DFT results

PET-MAD-S 1.6 (machine-learned potential) gives TaVRe2 [P2/m] a G_Hill of 72.85 GPa, an E_VRH of 194.9 GPa, a Poisson's ratio (Voigt–Reuss–Hill average) of 0.338, an aggregate compressional wave velocity V_P of 4.228 km/s, a transverse elastic wave velocity in the polycrystal of 2.092 km/s and a θ_D from the mean sound velocity of 283.0 K.
PET-OMat-S (machine-learned potential) predicts that AgV2Sb3 [P-4m2] has a G_Hill of 38.35 GPa, an E_VRH of 101.8 GPa, a single-crystal elastic constant C11 of 124.5 GPa, a single-crystal elastic constant C12 of 102.1 GPa, a single-crystal elastic constant C13 of 66.17 GPa and a single-crystal elastic constant C33 of 165.2 GPa.
PET-OMat-S (machine-learned potential) gives ZrNbCSi [R3m] a G_Hill of 37.60 GPa, an E_VRH of 104.4 GPa, a single-crystal elastic constant C11 of 233.6 GPa, a single-crystal elastic constant C12 of 105.0 GPa, a single-crystal elastic constant C13 of 125.8 GPa and a single-crystal elastic constant C33 of 224.6 GPa.
MACE-MPA-0+D3(BJ) (machine-learned potential) gives SI2 [P42/mnm] (on the lattice of SeI2) a G_Hill of 5.43 GPa, an E_VRH of 13.50 GPa, a single-crystal elastic constant C11 of 8.72 GPa, a single-crystal elastic constant C12 of 4.09 GPa, a single-crystal elastic constant C13 of 3.51 GPa and a single-crystal elastic constant C33 of 61.10 GPa.
DFT-PBEsol predicts that In2GaSb3 [P3m1] has a G_Hill of 22.74 GPa, an E_VRH of 58.37 GPa, a single-crystal elastic constant C11 of 78.22 GPa, a single-crystal elastic constant C12 of 29.47 GPa, a single-crystal elastic constant C13 of 25.73 GPa and a single-crystal elastic constant C33 of 86.58 GPa.
GFN1-xTB (tight binding) gives Ga3P2As [P3m1] a G_Hill of 35.78 GPa, an E_VRH of 90.67 GPa, a single-crystal elastic constant C11 of 118.3 GPa, a single-crystal elastic constant C12 of 42.08 GPa, a single-crystal elastic constant C13 of 34.52 GPa and a single-crystal elastic constant C33 of 125.0 GPa.
MACE-MPA-0 (machine-learned potential) predicts that Zn3PAs [Pmm2] has a G_Hill of 21.67 GPa and an E_VRH of 58.50 GPa.
DFT-PBE gives LiZnSbS4 [I-4] (at 0.5 gigapascals) a G_Hill of 13.08 GPa, an E_VRH of 33.46 GPa, a single-crystal elastic constant C11 of 36.35 GPa, a single-crystal elastic constant C12 of 12.86 GPa and a single-crystal elastic constant C13 of 23.78 GPa.
DFT-PBE gives Ba2LaNbO6 [Fm-3m] a G_Hill of 44.13 GPa, an E_VRH of 118.2 GPa, a single-crystal elastic constant C11 of 237.4 GPa, a single-crystal elastic constant C12 of 65.28 GPa and a single-crystal elastic constant C44 of 27.25 GPa.
PET-MAD-S 1.6 (machine-learned potential) gives InBSb2 [R3m] a G_Hill of 28.55 GPa, an E_VRH of 72.59 GPa, a single-crystal elastic constant C11 of 77.82 GPa, a single-crystal elastic constant C12 of 23.89 GPa, a single-crystal elastic constant C13 of 40.71 GPa and a single-crystal elastic constant C33 of 137.0 GPa.
optB88-vdW predicts that HfS2 [P63mc] has a G_Hill of 23.70 GPa, an E_VRH of 59.50 GPa, a single-crystal elastic constant C11 of 145.4 GPa, a single-crystal elastic constant C12 of 28.81 GPa and a single-crystal elastic constant C13 of 11.54 GPa.
PET-MAD-S 1.6 (machine-learned potential) predicts that ordered SnS0.25Se0.25Te0.5 [P2/m] has a G_Hill of 23.06 GPa and an E_VRH of 58.79 GPa.
revPBE predicts that HgO [P6_3mc] has a G_Hill of 5.71 GPa, an E_VRH of 16.74 GPa, an E − E_ZB of -8.33 meV per atom, a transverse elastic wave velocity in the polycrystal of 0.771 km/s and a θ_D from the mean sound velocity of 98.72 K.
MACE-MPA-0 (machine-learned potential) gives perovskite Sc3AlN a G_Hill of 79.81 GPa, an E_VRH of 191.0 GPa, a single-crystal elastic constant C11 of 190.2 GPa, a single-crystal elastic constant C12 of 62.18 GPa, a single-crystal elastic constant C44 of 92.51 GPa and a Poisson's ratio (Voigt–Reuss–Hill average) of 0.196. Experimentally, Sc3AlN (Pm-3m) has a Young's modulus of 249 GPa (cubic).
PET-OMAD-S (machine-learned potential) gives Pd3In [Pm-3m] a G_Hill of 42.72 GPa, an E_VRH of 117.5 GPa, an energy per atom referenced to form 1 in space group I4/mmm of 11.07 meV per atom, a Poisson's ratio (Voigt–Reuss–Hill average) of 0.375, an aggregate compressional wave velocity V_P of 4.306 km/s and a transverse elastic wave velocity in the polycrystal of 1.925 km/s.
PET-OMat-S (machine-learned potential) gives TaNb2C3 [Immm] a G_Hill of 167.1 GPa and an E_VRH of 421.5 GPa.